GeNbTe6 (space group Pm) by r²SCAN+rVV10, from the optical spectrum => Drude plasma frequency 3.17 eV
Ni1 Sn2 Sr1 (space group No. 63) by r²SCAN, from the optical spectrum => Drude plasma frequency 4.38 eV
Ba4SI3 (space group P2/c) by r²SCAN+rVV10, from the optical spectrum => Drude plasma frequency 2.54 eV
Nb2Si (space group I4/mcm) by r²SCAN, from the optical spectrum => Drude plasma frequency 3.41 eV
LiSn4Te7 (space group P-3m1) by r²SCAN+rVV10, from the optical spectrum => Drude plasma frequency 2.86 eV
Ta1 Te6 Zr2 (space group No. 12) by r²SCAN, from the optical spectrum => Drude plasma frequency 3.12 eV
Y3MgAl (space group Cmcm) by r²SCAN, from the optical spectrum => Drude plasma frequency 1.53 eV
Hf3 N4 Sc1 (space group No. 221) by r²SCAN, from the optical spectrum => Drude plasma frequency 8.10 eV
C2 Nb1 Zr1 (space group No. 166), wavelength: 633, thickness: 10 by PBEsol, from the optical spectrum => Drude plasma frequency 5.55 eV
Al1 N3 Ti4 (space group No. 194), wavelength: 633, thickness: 10 by r²SCAN, from the optical spectrum => Drude plasma frequency 1.68 eV
Sb1 Sc3 Se2 (space group No. 15) by r²SCAN, from the optical spectrum => Drude plasma frequency 3.93 eV
C4 Nb1 Zr3 (space group No. 65) by r²SCAN, from the optical spectrum => Drude plasma frequency 5.05 eV
NbWSe4 (space group Pmmn) by r²SCAN, from the optical spectrum => Drude plasma frequency 2.00 eV
Hf2 Sn1 (space group No. 194) by r²SCAN+rVV10, from the optical spectrum => Drude plasma frequency 2.62 eV
Sn1 Ti3 (space group No. 221) by r²SCAN+rVV10, from the optical spectrum => Drude plasma frequency 3.47 eV
Ni2 Rh1 Ta1 (space group No. 38) by r²SCAN, from the optical spectrum => Drude plasma frequency 2.08 eV
Au2 Tm1 (space group No. 139) by r²SCAN, from the optical spectrum => Drude plasma frequency 5.18 eV
Sc1 Sn1 Ti1 (space group No. 129) by r²SCAN+rVV10, from the optical spectrum => Drude plasma frequency 2.24 eV
Ga1 Ge3 Sr3 (space group No. 12) by r²SCAN, from the optical spectrum => Drude plasma frequency 1.52 eV
Sc6Fe2Al (space group Immm) by r²SCAN, from the optical spectrum => Drude plasma frequency 1.62 eV
As1 Hf1 Ta1 (space group No. 62) by r²SCAN, from the optical spectrum => Drude plasma frequency 3.33 eV
Si1 Ta2 (space group No. 62) by r²SCAN+rVV10, from the optical spectrum => Drude plasma frequency 3.55 eV
Li3 O31 Ta12 (space group No. 6) by r²SCAN, from the optical spectrum => Drude plasma frequency 1.21 eV
Ca4 La1 Te5 (space group No. 87) by r²SCAN, from the optical spectrum => Drude plasma frequency 2.57 eV
Hf1 Sb1 (space group No. 63) by r²SCAN, from the optical spectrum => Drude plasma frequency 2.28 eV
Nb5Mo (space group P4/mmm) by r²SCAN+rVV10, from the optical spectrum => Drude plasma frequency 7.69 eV
Al1 Si3 Ti2 (space group No. 38), wavelength: 300, thickness: 10 by PBEsol, from the optical spectrum => Drude plasma frequency 3.32 eV
CrSi2-type NbGe2 by r²SCAN, from the optical spectrum => Drude plasma frequency 3.41 eV
As1 Nb3 (space group No. 86) by r²SCAN, from the optical spectrum => Drude plasma frequency 1.95 eV
Ag1 Ga2 Sc3 (space group No. 164) by r²SCAN, from the optical spectrum => Drude plasma frequency 2.68 eV
GeSb3Te6 (space group R3) by r²SCAN, from the optical spectrum => Drude plasma frequency 1.95 eV
Rh4 Sc5 Si6 (space group No. 71) by r²SCAN+rVV10, from the optical spectrum => Drude plasma frequency 2.66 eV